DFT results

Calculations on the orthorhombic TbNiC₂(102) surface (Amm2) (spin-unpolarized) with r²SCAN yield a surface energy of 1.66 J/m². Calculations on triclinic MgNb₆O₁₆ (P1) with GGA-PBEsol yield a bulk modulus of 171 GPa.